According to LDA, Ba2SrAlO in P4/mmm (remark: doubtful: the cell and its end members may not have kept one structure) has a formation energy referenced to the Pm3̄m phases of Ba₃AlO and Sr₃AlO of -1.381 meV per atom.